Calculated properties

Hf2BeSi in P2_1/m, No. 11 / the RPA on the bulk modulus (on r2SCAN's orbitals) / bulk modulus by the RPA: 150 GPa
Sr2AuSb in Fm-3m, No. 225 / the RPA on the bulk modulus (on r2SCAN's orbitals) / bulk modulus by the RPA: 42 GPa